{"formula": "tetragonal AuC2Na", "sg": "P4/mmm", "xc": "r²SCAN", "shear modulus (Hill average) [GPa]": 25.32, "Young's modulus (Hill average) [GPa]": 65.40, "Poisson's ratio (Hill average)": 0.291}